{"formula": "CdTe (F-43m) with P on 3.12% of the Te sites (4.5×10²⁰ cm⁻³)", "case": "periodic array of neutral dopants, at the undoped r2SCAN+rVV10 lattice, no spin-orbit coupling", "xc": "LAK on r2SCAN geometries", "remark": "the same calculation in HSE06 missed its lab check", "computed Δ(EC − EV) on doping for the host-like band edges [eV]": -0.029}
{"formula": "Al_Cd-doped wurtzite CdS (P63mc, 6.25% of Cd sites, 1.2×10²¹ cm⁻³)", "case": "periodically repeated neutral impurity, at the pure host's r2SCAN+rVV10 lattice constants, SOC not included", "xc": "HSE06 on r2SCAN geometries", "remark": "this method missed its lab check", "computed Δ(EC − EV) on doping for the host-like band edges [eV]": -0.195}
{"formula": "hexagonal 2H-MoS2 (P63/mmc) with S sites 1.56% occupied by P (5.8×10²⁰ dopants/cm³)", "case": "layered bulk, periodic dopants (q = 0), undoped r2SCAN+rVV10 cell, w/o SOC", "xc": "LAK on r2SCAN+rVV10 geometries", "remark": "the same calculation in HSE06 missed its lab check", "computed Δ(EC − EV) on doping for the host-like band edges [eV]": -0.053}
{"formula": "InAlP2:Cd (P-4m2, [Cd] = 3.4×10²⁰ cm⁻³, 3.12% of Al sites)", "case": "atomically ordered alloy, neutral dopants on a regular lattice, r2SCAN cell of the dopant-free crystal, SOC off", "xc": "LAK on r2SCAN geometries", "remark": "the same calculation in HSE06 missed its lab check", "computed Δ(EC − EV) on doping for the host-like band edges [eV]": -0.037}